Simulation summary

* iron mononitride (FeN) (F-43m): HSE06 calculated energy gap 1.42 eV
* Ba2Sr(AsO4)2 (R-3m): HSE06 calculated energy gap 6.26 eV